Ga5InAg in No. 123 by r²SCAN => C11 71.2 GPa, C12 50.0 GPa, C13 42.4 GPa, C33 79.5 GPa, C44 3.4 GPa, C66 3.9 GPa
BiPd9Zr2 in No. 123 by r²SCAN => C11 240 GPa, C12 136 GPa, C13 126 GPa, C33 228 GPa, C44 64.6 GPa, C66 88.0 GPa
AgPO4 in No. 15 by r²SCAN => C46 4.6 GPa
GaIn3Ba2 in No. 8 by r²SCAN => C44 29.8 GPa, C55 17.8 GPa, C66 30.5 GPa, C15 5.3 GPa, C25 -2.6 GPa, C35 3.6 GPa
RuCrNb2 in No. 123 by r²SCAN => C11 428 GPa, C12 140 GPa, C13 140 GPa, C33 437 GPa, C44 68.1 GPa, C66 72.6 GPa
ScSbO4 in No. 14 by r²SCAN => C46 -45.0 GPa
C3N3Cl3 in No. 15 by r2SCAN+rVV10 => C44 1.7 GPa, C55 3.4 GPa, C66 15.1 GPa, C15 1.3 GPa, C25 -0.8 GPa, C35 0.5 GPa
C4H10BaN8O6 in No. 2 by r2SCAN+rVV10 => C44 10.3 GPa, C55 11.2 GPa, C66 18.0 GPa, C14 -3.9 GPa, C15 3.7 GPa, C16 -2.2 GPa
AgCu2Pt in No. 65 by r²SCAN => C44 95.1 GPa, C55 61.2 GPa, C66 97.2 GPa
Zr4CTe5 in No. 12 by r2SCAN+rVV10 => C44 32.5 GPa, C55 33.5 GPa, C66 42.5 GPa, C15 3.5 GPa, C25 -5.6 GPa, C35 -8.7 GPa
Pd4Sr7O15 in No. 7 by r²SCAN => C46 4.8 GPa
Sr5BaS6 in No. 12 by r2SCAN+rVV10 => C46 12.4 GPa
BiAgSr2O6 in No. 14 by r²SCAN => C11 145 GPa, C12 95.8 GPa, C13 78.2 GPa, C22 178 GPa, C23 65.3 GPa, C33 79.3 GPa
Sn4Se5S in C2/m by r2SCAN+rVV10 => C11 88.2 GPa, C12 25.3 GPa, C13 19.2 GPa, C22 91.8 GPa, C23 33.0 GPa, C33 39.6 GPa
SnSc4SbN in No. 63 by r²SCAN => C11 187 GPa, C12 45.9 GPa, C13 42.2 GPa, C22 183 GPa, C23 46.0 GPa, C33 186 GPa
Cu2Sr2Si in No. 15 by r²SCAN => C44 24.4 GPa, C55 36.9 GPa, C66 19.1 GPa, C15 -8.6 GPa, C25 5.7 GPa, C35 -12.6 GPa
Sr3MgZn3 in Cmcm by r²SCAN => C11 42.1 GPa, C12 25.8 GPa, C13 27.8 GPa, C22 40.5 GPa, C23 17.5 GPa, C33 36.2 GPa
NbLa3O4Se2F2 in No. 62 by r²SCAN => C44 57.9 GPa, C55 34.7 GPa, C66 58.8 GPa
Na2AgF4 in P21/c by r²SCAN => C46 2.7 GPa
SnHgSe in No. 156 by r2SCAN+rVV10 => C11 48.3 GPa, C12 13.6 GPa, C13 21.4 GPa, C33 30.3 GPa, C44 14.9 GPa, C14 -10.9 GPa
Ag2Pd5Nb in No. 139 by r²SCAN => C11 231 GPa, C12 135 GPa, C13 133 GPa, C33 207 GPa, C44 66.2 GPa, C66 90.1 GPa
Mo8W3 in No. 12 by r²SCAN => C44 117 GPa, C55 136 GPa, C66 117 GPa, C15 -23.8 GPa, C25 -0.6 GPa, C35 24.4 GPa
CuYSe2 in No. 10 by r²SCAN => C11 111 GPa, C12 37.9 GPa, C13 31.8 GPa, C22 122 GPa, C23 31.6 GPa, C33 104 GPa
Zn2Sr2AsP2 in No. 12 by r²SCAN => C11 116 GPa, C12 27.1 GPa, C13 30.6 GPa, C22 123 GPa, C23 36.6 GPa, C33 107 GPa